First-principles data

Compound	Space group	Functional	V/N [A^3/atom]
Mo₂TaS₆	Cm, no. 8	r²SCAN+D3(BJ)-ATM	18.4